Computed values

We ran r²SCAN on orthorhombic Ba2Lu2O5 in Ima2, No. 46 (+1.5% biaxial strain in the (100) plane, other dimensions held) and found that its m_e* is 0.51 m_e.
We ran MACE-MPA-0 (machine-learned potential) on MnRuNi2Al4 in P4/mmm and found that its volume per atom is 12.7 Å^3/atom.
We ran r²SCAN on ZnMoO3 in R3c and found that its electronic density of states near the Fermi level (within about 0.2 eV) is 0.553 states/eV per atom.
We ran r²SCAN on cubic AgHfZn2 in Fm-3m, No. 225 and found that its volume per atom is 16.3 Å^3/atom.
When monoclinic O5VW in Cm, No. 8 is calculated with PBEsol, the volume per atom is 12.6 Å^3/atom.
We ran MACE-MPA-0 (machine-learned potential) on rhombohedral Ga3GeNi4 in R3, No. 146 and found that its elastic constant C44 is 62.13 GPa, its Poisson's ratio (Hill) is 0.324, its longitudinal acoustic velocity (polycrystalline average) is 5.213 km s⁻¹, its transverse elastic wave velocity in the polycrystal is 2.662 km s⁻¹ and its elastic-constant Debye temperature T_D is 380.5 K.
We ran rSCAN on triclinic Br6PdS2 in P-1, No. 2 (remark: doubtful) and found that its m_e* is 1.37 m_e.
When rhombohedral Ba2NbO6Tl in R-3, No. 148 (+1.6% uniaxial strain along [0001], other dimensions held) is calculated with LDA, the m_e* is 0.34 m_e.